When a film of B2 HoMg(111) on rhombohedral AlF3(0001) is calculated with r2SCAN+rVV10, the shortest distance across is 2.04 Å and the interface dipole is -1.62 eV. We ran r2SCAN+rVV10 on a film of cubic ScPd3(110) on hexagonal CaIn2P2(10-10) (remark: this method failed a lab check: work of separation) and found that its work of separation is 2.54 J/m². When the interface of Sr0.5Ca0.5SnO3 with LaAl0.25In0.75O3 on a (001) LaAl0.25In0.75O3 substrate is calculated with a dielectric-dependent hybrid + spin-orbit coupling, the hole barrier from the first layer into the second is -0.856 eV, the calculated first layer's gap is 4.445 eV and the calculated second layer's gap is 5.284 eV. We ran r2SCAN with HSE06 band edges on crystalline TaVC2/a-HfO2, interfacial oxygen 4.5 nm⁻² (remark: a learned potential made the glass; doubtful) and found that its hole barrier is 4.043 eV. When crystalline Ta3NbN4/a-Al2O3 is calculated with r²SCAN (remark: a learned potential made the glass; this method failed its lab check), the effective work function is 4.458 eV. When P42/nmc HfO2(001), distorted by relaxation, on I4/mmm WSi2(001) is calculated with r2SCAN+rVV10 (remark: this method missed its lab check), the electronic permittivity of the film along the normal is 4.54. We ran r2SCAN+rVV10 on Pm-3n V3Ge(111) on P63/mmc MoSe2(0001) (remark: this method failed a lab check: work of separation) and found that its work of separation is 1.33 J/m². We ran r2SCAN+rVV10 with HSE06 band edges on a film of WC-type MoP(10-11) on tetragonal ZnGeP2(110) (remark: this method failed a lab check: a barrier's change between two metals on one substrate) and found that its electron barrier is 0.89 eV and its hole barrier is 0.98 eV.